DFT results

At the PBE+D4 level, a sheet of In2Ga2Se3S (remark: doubtful: it includes the strain energy of another functional's geometry) shows an enthalpy of mixing from the two-dimensional end members InGaS2 and InGaSe2 of the same structure type of 10.11 meV/atom. According to PBE+D4, a sheet of In2Ga2SeS3 (remark: doubtful: it includes the strain energy of another functional's geometry) has an enthalpy of mixing from the two-dimensional end members InGaS2 and InGaSe2 of the same structure type of 9.754 meV/atom.